DFT results

[r²SCAN] wurtzite AlN, substitutional Be on the Al site (Be_Al), q = -1: distance from Be to N (the nearest N) = 1.83 Å, stretching force constant between Be and N (the nearest N) = 1.0 eV/Å², distance from Be to N (the 2nd to 4th nearest N) = 1.84 Å, stretching force constant between Be and N (the 2nd to 4th nearest N) = 0.7 eV/Å²